Computed values

According to r2SCAN, TiPtGa2 (space group P4/mmm) has a theoretical band gap of 0.0 eV.
At the HSE06 level, Ca2TmTaO6 (space group P21/c) (remark: 4f levels left out) shows a theoretical band gap of 5.8 eV.
At the r2SCAN+U level, LaMn3Ga4O12 (space group Im-3) shows a theoretical band gap of 3.0 eV.
At the HSE06 level, AgScCl4 (space group C2/m) shows a theoretical band gap of 3.1 eV.
At the HSE06 level, NaBi2ScO6 (space group R3) shows a theoretical band gap of 1.8 eV.
According to HSE06, PtNb8S20 (space group C2/m) has a theoretical band gap of 0.0 eV.
At the HSE06 level, TlRuO4Cl (space group C2/m) shows a theoretical band gap of 1.4 eV.
At the r2SCAN level, FeRh4Zn2Sn (space group P4/mmm) shows a theoretical band gap of 0.0 eV.
According to r2SCAN, Ag2BiF6 (space group C2/m) has a theoretical band gap of 0.3 eV.
According to HSE06, RbLi6NbO6 (space group R-3m) has a theoretical band gap of 5.3 eV.
According to HSE06, ThTiO4 (space group I41/amd) has a theoretical band gap of 5.5 eV.
At the HSE06 level, BaCaCu2P2 (space group P-3m1) shows a theoretical band gap of 0.0 eV.